{"formula": "InGa3N4", "sg": "P3m1", "case": "electrons", "xc": "r²SCAN+SOC", "Seebeck coefficient at 900 K (doping 1e+18 per cm³) [μV/K]": -393, "Seebeck coefficient at 900 K (doping 1e+19 per cm³) [μV/K]": -207, "Seebeck coefficient at 900 K (doping 1e+20 per cm³) [μV/K]": -74}
{"formula": "Mg3NP", "sg": "P4/mbm", "case": "n-type carriers", "xc": "r²SCAN+SOC", "Seebeck coefficient at 900 K (doping 1e+18 per cm³) [μV/K]": -596, "Seebeck coefficient at 900 K (doping 1e+19 per cm³) [μV/K]": -400, "Seebeck coefficient at 900 K (doping 1e+20 per cm³) [μV/K]": -216, "Seebeck coefficient at 900 K (doping 1e+21 per cm³) [μV/K]": -90}
{"formula": "Cs2PtCl4", "sg": "P4/mmm", "case": "holes", "xc": "HSE06+SOC", "remark": "The holes are so heavy that they may hop rather than move in bands, which the calculation assumes", "Seebeck coefficient at 900 K (doping 1e+18 per cm³) [μV/K]": 799, "Seebeck coefficient at 900 K (doping 1e+19 per cm³) [μV/K]": 601, "Seebeck coefficient at 900 K (doping 1e+20 per cm³) [μV/K]": 402, "Seebeck coefficient at 900 K (doping 1e+21 per cm³) [μV/K]": 206}
{"formula": "B2CS", "sg": "I-42d", "case": "n-type carriers", "xc": "r²SCAN+SOC", "Seebeck coefficient at 900 K (doping 1e+18 per cm³) [μV/K]": -623, "Seebeck coefficient at 900 K (doping 1e+19 per cm³) [μV/K]": -426, "Seebeck coefficient at 900 K (doping 1e+20 per cm³) [μV/K]": -234, "Seebeck coefficient at 900 K (doping 1e+21 per cm³) [μV/K]": -80}
{"formula": "SrCuP", "sg": "P63/mmc", "case": "electrons", "xc": "r²SCAN+SOC", "remark": "The undoped crystal's own electrons and holes change the coefficient by 10 μV/K or more up to 10²⁰ per cm³ at 300 K, up to 10²⁰ at 600 K and up to 10²¹ at 900 K, and the second set's often at heavier doping and lower temperature too. Those values, of which some even have their sign reversed, hang on the overlap, and on giving electrons and holes the same relaxation time. r2SCAN can close a real gap. HSE06 gives these bands a gap of 0.35 eV", "Seebeck coefficient at 900 K (doping 1e+18 per cm³) [μV/K]": 16, "Seebeck coefficient at 900 K (doping 1e+19 per cm³) [μV/K]": 13, "Seebeck coefficient at 900 K (doping 1e+20 per cm³) [μV/K]": -17, "Seebeck coefficient at 900 K (doping 1e+21 per cm³) [μV/K]": -105}
{"formula": "ordered ZnSe0.25S0.75", "sg": "R3m", "case": "n-type carriers", "xc": "r²SCAN+SOC", "Seebeck coefficient at 900 K (doping 1e+18 per cm³) [μV/K]": -422, "Seebeck coefficient at 900 K (doping 1e+19 per cm³) [μV/K]": -231, "Seebeck coefficient at 900 K (doping 1e+20 per cm³) [μV/K]": -84}
{"formula": "Ag2CdS2Se2Si", "sg": "Fmm2", "case": "n-type carriers", "xc": "HSE06+SOC", "Seebeck coefficient at 900 K (doping 1e+18 per cm³) [μV/K]": -424, "Seebeck coefficient at 900 K (doping 1e+19 per cm³) [μV/K]": -232, "Seebeck coefficient at 900 K (doping 1e+20 per cm³) [μV/K]": -85}
{"formula": "AsLa3S6", "sg": "Cmc2_1", "case": "p-type conduction", "xc": "HSE06+SOC", "Seebeck coefficient at 900 K (doping 1e+18 per cm³) [μV/K]": 719, "Seebeck coefficient at 900 K (doping 1e+19 per cm³) [μV/K]": 520, "Seebeck coefficient at 900 K (doping 1e+20 per cm³) [μV/K]": 322, "Seebeck coefficient at 900 K (doping 1e+21 per cm³) [μV/K]": 124}